Computed values

## rutile TiO2 with 1 In for Ti and 1 V for Ti in 16 formula units, lowest arrangement found, stress-free, space group Cm
r2SCAN+rVV10 results
remark: not checked against measurements
average distance from Ti to its bonded neighbors: 1.950 Å
length of the shortest bond to any titanium atom: 1.833 Å
ECN of Ti: 5.8
maximum deviation of titanium from its ideal crystallographic position: 0.17 Å
average distance from In to its bonded neighbors: 2.110 Å
length of the shortest bond to any indium atom: 2.093 Å